Computed values

Ru2O3 in R-3c, no. 167 was studied in SCAN+rVV10, where its atomic volume equals 10 Å³ per atom.

GaInTe3 in Cmc2_1, no. 36 (+1.5% uniaxial strain along [100]) was studied in rVV10 (remark: without LO-TO splitting), where its highest Γ-point phonon frequency equals 209 cm^-1.